We ran optB88-vdW on rev-vdW-DF2 geometries on an ordered monolayer of the amine C4H11N (R-NH2 → RNH2*, R = butyl) on adsorbate-free Mo(110) surface (grafting density 3.58 molecules/nm², 1 per simulation cell) (remark: not checked against measurements; noisy by about 0.05 eV) and found that its bare-surface work function Φ0 is 4.85 eV.
When the post-reaction complex in the gas-phase reaction of MoO₂Br₂ with Si(OSiH₃)₃ to give MoOBr₂ and Si(O)(OSiH₃)₃ (doublet; second reactant: a molecular model of an E′ centre, which is a threefold Si with an unpaired electron; surface modeled: silica) is calculated with ωB97X-D3(BJ), the molybdenum–oxygen distance for the bond that the reaction cleaves is 1.95 Å, the MBO(Mo–O) for the bond broken during the reaction is 0.76, the r_Si–O (bond formed during the reaction) is 1.62 Å and the Si-O MBO (bond formed on reaction) is 1.28.
We ran HSE on Nb on W's site beside N on Se's site in free-standing monolayer 2H-WSe2 (remark: such sites, shapes and spins missed their lab check) and found that its d_min(Nb–N) in charge state -1 is 2.03 Å, its atomic charge of Nb by Bader partitioning, total charge -1 is 1.65 e, its d_min(N–W) in charge state -1 is 1.99 Å, its atomic charge of N by Bader partitioning, total charge -1 is -1.31 e, its total magnetic moment (spin only) in charge state -2 is 0.0 μ_B and its d_min(Nb–N) in charge state -2 is 2.05 Å.
When a Zn atom (bonded to 5 O at 1.94 to 2.21 Å) in amorphous indium gallium zinc oxide with an atomic ratio of In:Ga:Zn = 1:1:4 (undefected host, quenched structure no. 3) is calculated with LAK on r²SCAN geometries (remark: such values missed their lab check; a learned potential made the glass), the electric quadrupole interaction constant C_Q(⁶⁷Zn) is 18.6 MHz.
When a C atom (in CH3; bonded to 3 H, and to Ir of the surface) of the adsorbed product of the step Pt(MeCp)Me3 → Pt(MeCp)Me2* + Me* on bare Ir(111) (coverage 0.98 per nm²) is calculated with r²SCAN ΔSCF on r²SCAN+rVV10 geometries (remark: not checked against measurements; the product may have lower forms), the core-level C 1s binding-energy shift (relative to C bonded to 3 H and C in gaseous Pt(MeCp)Me3, after adding the adsorbate-free surface's work function) is -2.40 eV, the initial-state part of the C 1s shift (relative to C bonded to 3 H and C in gaseous Pt(MeCp)Me3, after adding the adsorbate-free surface's work function) is 0.71 eV and the final-state (screening) part of the C 1s shift (relative to C bonded to 3 H and C in gaseous Pt(MeCp)Me3, after adding the adsorbate-free surface's work function) is -3.11 eV.
We ran HSE on oxygen vacancy (V_O) close to the interface between amorphous Al₂O₃ and amorphous InGaZn₄O₇ (d = 4.1 Å from interface 1 into a-Al₂O₃, local coordination 3 × Al, EF = EV (a-InGaZn₄O₇), μ ref. O₂ molecule) (remark: one site in one model; the defect moves or rebonds away from this site; not converged with the cell's size; a lower structure may be missing; not checked against measurements) and found that its formation energy, charge state +2 is -1.89 eV.
We ran HSE06 on r²SCAN geometries on an In atom (neighbours O at 2.16, 2.19, 2.19 and 2.29 Å; H at 1.72 Å; nearest metal Ga at 2.93 Å; 1.72 Å from the defect) at an O vacancy holding one H (charge -1; as H on metal; the missing O was bonded to 3 In; nearest metals In at 1.6 Å, In at 1.9 Å, In at 2.1 Å, Zn at 3.0 Å and Zn at 3.3 Å) in low-density a-InGaZnO₄ (ρ = 4.75 g/cm³) (remark: such values missed their lab check, which had only other elements; a learned potential made the glass; it may ionize in a larger cell; metals trap two of the electrons, and in HSE06 such forms are almost never as stable as charge +1; the sign means little, as η is near 1) and found that its ¹¹⁵In quadrupolar coupling constant C_Q is -436 MHz and its asymmetry parameter η of the electric field gradient tensor is 0.95.
We ran B3LYP-D4/C-PCM on the intermediate in the aqueous cleavage of the Si-H bond of SiH(SiH3)2-H (a cluster model of silicon) by water (4 further explicit waters, in pure water, associative path; at this point: adduct) and found that its Si–H(leaving group) distance is 1.591 Å, its silicon–oxygen distance in the new bond is 1.927 Å and its angle between the newly formed bond and the leaving-group bond is 178 deg.
When an F atom (bonded to 3 W of the surface) of reacted HF (split into F (on W) and H (on W)) on bare W(110) slab (adsorption density 0.88 nm⁻²) is calculated with PBEsol ΔSCF on r²SCAN+rVV10 geometries (remark: not checked against measurements; other products may be lower), the F 1s binding energy plus the adsorbate-free surface's work function minus the 1s binding energy of F bonded to H in gaseous HF is -4.47 eV.
When a silver interstitial defect in beta-Si₃N₄ (net spin moment: 0 μB for charge -1, 1 μB for charge -2) is calculated with HISS (remark: one charge is never the lowest (negative U); such values missed their lab check), the Franck–Condon shift dFC in charge state -1, from the geometry of charge state -2 is 1.62 eV.
We ran optB88-vdW//rev-vdW-DF2 on the dissociation of adsorbed AlHCl₂ into adsorbed AlCl₂ and H on the Al/Ir-terminated IrAl(110) surface (remark: the same calculation in rev-vdW-DF2 missed its lab check) and found that its apparent activation energy relative to the gas-phase reactant is -2.76 eV.
When a C atom (in C3NiO3; bonded to O and Ni, and to Ni of the surface) of reacted Ni(CO)4 (split into C3NiO3 (on Ni and Si) and CO (on Ni)) on NiSi(010) (clean surface, Pnma indexing, b = shortest axis) (adsorption density 0.89 nm⁻²) is calculated with RPBE ΔSCF on r²SCAN+rVV10 geometries (remark: not checked against measurements; the thin slab distorts; the surface is metastable, as it has a lower form; other products may be lower), the ΔBE(C 1s) vs. C bonded to O and Ni in Ni(CO)₄(g), bare-surface work function added is -3.20 eV.
We ran r²SCAN-D4/SMD//B3LYP-D4 on water attack on cluster-modeled InP (In(OH)₂(H₂O)-PH₂) with In-P bond rupture in aqueous solution (model with 3 extra explicit waters, bond hydrolysis in pure water) (remark: this method missed its lab check; no saddle was found, so a constrained structure stands in for it; includes the metal's uptake of water; the metal may hold too few waters) and found that its ΔG_TS2 relative to the free reactants (In-P breaking, T = 25 °C) is 98.4 kJ mol⁻¹.
When F on O's site in wurtzite BeO [P63mc] (in its lowest form at each charge) is calculated with HSE (remark: not checked against measurements), the (+1/-1) transition level above the valence band is 7.83 eV, the pressure coefficient of the energy separation from the VBM up to the (+1/-1) level is 22 meV/GPa and the pressure coefficient of the energy separation from the (+1/-1) level up to the CBM is 28 meV/GPa.
We ran RPBE-D3//r²SCAN+rVV10 on Cl2 adsorbed on Si(100)-(2×1), with one F on each dimer atom (coverage 0.85 per nm², intact) (remark: not checked against measurements; at best metastable, as a reacted form is lower in r2SCAN+rVV10) and found that its adsorption energy, defined as E(adsorbate/surface) − E(surface) − E(free adsorbate) is -0.14 eV.
We ran ωB97X-D3(BJ) on gaseous Zr(OH)2 (name: dihydroxozirconium) (remark: a ground state's spin is unsure) and found that its center–ligand internuclear distance R(Zr–O) is 1.945 Å and its O-Zr-O bond angle is 146 deg.
We ran HSE on S adsorbed on free-standing single-layer 2H-WS₂ (remark: not checked against measurements) and found that its neutral formation energy referenced to α-S is 1.31 eV, its neutral defect formation energy (W-rich) is 2.68 eV and its neutral defect formation energy (S-rich) is 1.31 eV.
We ran HSE on an adatom of S on free-standing monolayer TiS3 and found that its preferred charge state when the Fermi level lies at the middle of the band gap is 0.00 e, its highest thermodynamically stable charge state is 1 e and its stable charge state, min. is 0.00 e.
When oxygen vacancy (V_O) in amorphous indium gallium zinc oxide with In:Ga:Zn = 2:3:1 (174-atom supercell, sample 4) is calculated with HSE (remark: a learned potential made the glass; not checked against measurements; the RPA puts such levels lower in energy; corrected for the glass's own relaxation), the depth of the thermodynamic transition level ε(+2/0) below the CBM, using the most stable site for each charge is -0.09 eV.
When V adatom on a free-standing 1H-WS₂ monolayer containing a single top-layer S vacancy (adsorbed state reached from the upper face, periodic substrate layer of 80 atoms) is calculated with HSE06+rVV10 on r²SCAN+rVV10 geometries, the ε_HOMO relative to E_vac on the atom's side is -5.44 eV and the lowest unoccupied level relative to vacuum on the atom side is -3.67 eV.
We ran HSE06 ΔSCF on r²SCAN geometries on an O atom (neighbours Zn at 1.96 Å (which has 4 O), In at 2.02 Å (5 O), In at 2.14 Å (6 O)) in indium zinc oxide (amorphous, 1 In per 1 Zn) (undefected host, quenched structure no. 1) (remark: not checked against measurements; a learned potential made the glass) and found that its O 1s binding energy relative to the average for oxygen in the defect-free film is -0.33 eV.
When sulfur on the rhodium sublattice at the γus configuration for (111) slip by 1/6[11-2] in Rh [Fm-3m] is calculated with r²SCAN (remark: not checked against measurements; a lower structure may be missing), the E_seg at the site nearest the fault plane, negative for binding is -0.358 eV and the change in fault energy per 1% of sites, estimated for a dilute random solid solution is -26.4 mJ/m².
When the splitting of adsorbed cyclo[CH(SiH₃)CHCHCHCH] into surface-bound Cp and SiH₃ fragments on the IrSi(011) slab terminated by silicon (cell edges b < a < c) is calculated with harmonic transition-state theory on optB88-vdW//rev-vdW-DF2 (remark: the same calculation in rev-vdW-DF2 missed its lab check on barriers; a much lower path may exist; it probably has a faster way to split), the log10 of the forward rate constant in s⁻¹ at 200 °C is -10.8, the log10 of the forward rate constant in s⁻¹ at 300 °C is -6.8, the log10 of the forward rate constant in s⁻¹ at 400 °C is -4.0, the log10 kb (s⁻¹ per site, unit coverages) at 300 °C is -13.4 and the log10 of the reaction probability per gas-surface collision at 300 °C is -12.2.
When a surface Ga atom (bonded to 3 N, and to Cl of the adsorbate; 0.1 Å below the adsorbate-free surface's top heavy atom; one of 2 alike) beside the adsorbed product of the step MoO2Cl2 → MoO2Cl* + Cl* on clean (10-10)-oriented GaN surface (adsorption density 1.01 nm⁻²) is calculated with HSE06 ΔSCF on r²SCAN+rVV10 geometries (remark: its lab check passed, but had no case like this; the product may have lower forms), the gallium 2p3/2 core-electron binding energy shift (ΔCEBE) from the same level in the substrate is 0.33 eV.